First-principles data

Compound; Space group; Case; Functional; Remark; Result
single Mo atom adsorbed on Mo(110) with 8.9 preadsorbed C atoms per nm²; -; 1.12 nm² cell; r2SCAN+rVV10//rev-vdW-DF2; "the same calculation in rev-vdW-DF2 missed its lab check on clean surfaces; the surface itself rearranges; the layer rearranges into a lower form than its reference; may include a further rebuilding of the surface"; "formation energy relative to Mo(s) 0.02 eV; ΔE_ads relative to the clean surface (positive = weaker adsorption) -1.16 eV"
bare TiN(100) surface versus an amorphous SiO2 surface with 4.1 OH per nm²; -; initial uptake of WCl5 with no inhibitor, precursor at 10 Pa; transition-state theory on rev-vdW-DF2//r2SCAN+rVV10 (no better than guessing on published processes); "this method missed its lab check on sticking probabilities; first steps on ideal surfaces, not a film's selectivity; one patch of a glass that a learned potential made; the slab has a lower form; this approach missed its lab check on selectivity; uptake on TiN(100) may be too high"; "lg of the uptake rate on TiN(100) relative to that on SiO2, at 250 °C 1.3; lg of the uptake rate on TiN(100) relative to that on SiO2, at 400 °C 2.0; lg of the uptake rate on TiN(100) relative to that on SiO2, at 550 °C 2.3"
palladium monosilicide; No. 62; vacancy on the silicon sublattice (V(Si)); PBEsol + dilute-defect thermodynamics with r2SCAN vibrations; the same calculation in r2SCAN missed its lab check on diffusion in compounds; "log10 of the equilibrium defect concentration per lattice site at 400 °C in the stoichiometric crystal -7.5; log10 of the equilibrium defect concentration per lattice site at 400 °C with 0.2 at.% excess Pd -3.2; log10 of the equilibrium defect concentration per lattice site at 400 °C with 0.2 at.% excess Si -11.7"
RuF* → Ru* + F* on N-precovered Ru(0001) (5.9 N/nm²); -; 1.02 nm² cell; harmonic transition-state theory on rev-vdW-DF2; "this method missed its lab check on clean surfaces' barriers; the layer rearranges into a higher form than its reference, and a lower one may exist"; "log10 of the forward rate coefficient in s⁻¹ at 200 °C 1.2; log10 of the forward rate coefficient in s⁻¹ at 300 °C 3.1; log10 of the forward rate coefficient in s⁻¹ at 400 °C 4.5; common logarithm of the rate constant of the back reaction in s⁻¹ per site, at 300 °C and unit coverages 10.0"
β-Si3N4; P63/m; Li on Si's site; DD-RSH-CAM; "the carriers may be the host's own; a charge may not be stable"; highest stable defect charge state 3 e
(110)-oriented silicon with hydrogen surface termination outside the reaction site; -; band of the rock of SiH3 bonded to Si (2 modes per cell) at the reacting site before the step SiH3* → SiH* + H2(g) (at two bonded surface atoms (Si-SiH3 and Si-H)), 1.3 nm² cell; r2SCAN+rVV10; -; "harmonic vibrational frequency (intensity-weighted average) 524 cm⁻¹; harmonic frequency ω of the deuterated analog (D for H) 415 cm⁻¹"
α-cristobalite SiO2(101) with 4.9 single silanols per nm²; -; etch step (*O)3Si(CH3) + HF(g) + H2O(g) → (*O)2SiF(CH3) + *OH + H2O(g) (HF breaking the Si-O back bond, with H2O as the proton's relay), 1.63 nm² cell; transition-state theory on HSE06-D3(BJ)//r2SCAN+rVV10; "r2SCAN+rVV10 missed its lab check on barriers; the products lie above the transition state"; "log10 of the rate constant in s⁻¹ for reaction from the adsorbed state at 25 °C -17.1; log10 of the rate constant in s⁻¹ for reaction from the adsorbed state at 250 °C -4.4; log10 of the rate constant in s⁻¹ for reaction from the adsorbed state at 600 °C 2.4"
the gas-phase reaction P(OMe)3 + NH3 → P(NH2)(OMe)2 + MeOH; -; -; transition-state theory on ωB97M(2)//PBE0-D3(BJ); "not checked against measurements; the barrier from the reactants' complex may be much higher"; "base-10 logarithm of the per-molecule reaction rate in s⁻¹ at 200 °C and p(co-reactant) = 100 Pa -20.4; base-10 logarithm of the per-molecule reaction rate in s⁻¹ at 300 °C and p(co-reactant) = 100 Pa -16.5; base-10 logarithm of the per-molecule reaction rate in s⁻¹ at 400 °C and p(co-reactant) = 100 Pa -13.7"
gaseous HfOCl2; -; name: dichlorooxohafnium; binary-encounter-Bethe (BEB) theory on Hartree-Fock orbitals with an ωB97M-V threshold; "not checked against measurements; Hartree-Fock's electronic state may differ from DFT's"; "Maxwellian EII rate coefficient at kT_e = 2 eV 1.5e-16 m³/s; Maxwellian EII rate coefficient at kT_e = 3 eV 1.6e-15 m³/s; Maxwellian EII rate coefficient at kT_e = 5 eV 1.3e-14 m³/s; Maxwellian EII rate coefficient at kT_e = 10 eV 7.3e-14 m³/s"
amorphous In-Zn oxide (In:Zn = 1:5); -; "O atom (bonded to 4 Zn; 3.27 Å from the defect) (the lower in coupling of 2 such) at an O vacancy (charge +2; the missing O was bonded to 4 Zn; nearest metals Zn at 1.9 Å, Zn at 2.3 Å, Zn at 2.3 Å, Zn at 2.6 Å and Zn at 3.1 Å)"; LAK on r2SCAN geometries; "such values missed their lab check; a learned potential made the glass"; NQCC C_Q for ¹⁷O -1.96 MHz
the reaction Mo((CH3)3CN)(NH)* → Mo((CH3)3CNH)N* on Mo/N-terminated β-Mo2N(001); -; -; harmonic transition-state theory on RPBE//rev-vdW-DF2; the program warned about an electronic state; "log10 of the forward rate coefficient in s⁻¹ at 200 °C -17.2; log10 of the forward rate coefficient in s⁻¹ at 300 °C -11.9; log10 of the forward rate coefficient in s⁻¹ at 400 °C -8.3"
the gas-phase abstraction Nb(CH3O)5 + H → Nb(CH3O)4(HCHO) + H2; -; -; PBE0-D3(BJ)//ωB97X-D3(BJ); the same calculation in ωB97M-V missed its lab check on activation energies; activation enthalpy ΔH‡ at 298 K for the doublet pathway from isolated reactants 5.7 kJ mol⁻¹
P-for-Mo substitution at the (211) twin boundary in C11b MoSi2; -; substituting on the most open Mo site, one solute atom per 0.85 nm²; DFT (r2SCAN); not checked against measurements; energy change on moving the solute from a substitutional site in bulk MoSi2 to the segregation site -2.01 eV
monoclinic hafnium oxide; -; hafnium-site tantalum (Ta(Hf)), net spin 1 μB at charge 0 and 2 μB at charge -1; HISS; "the host also self-traps holes; such values missed their lab check"; full width at half maximum of the emission band at 0 K for hole capture at charge -1 0.56 eV
gas-phase reaction MoF6 + cyclo[NHSiH2NHSiH2] → Mo(NHSiH2NHSiH2F)F5; -; "second reactant: a molecular model of a silazane ring of two Si; surface modeled: silicon nitride"; ωB97M-V//ωB97X-D3(BJ); "not checked against measurements; a structure keeps a stray imaginary mode"; ΔH‡(298 K) relative to separated reactants on the singlet surface -21.3 kJ mol⁻¹
3-layer MoSe2 with AbA BcB AbA stacking; -; sites lettered from the bottom, anions in capitals, doped by two symmetric gates, carriers at 300 K, atoms held fixed, steps are vacuum above minus below, each extrapolated to the plane midway between the outermost atoms; r2SCAN+rVV10; this method missed its lab check; potential jump when doped with 3×10¹³ e⁻/cm² 0.0 mV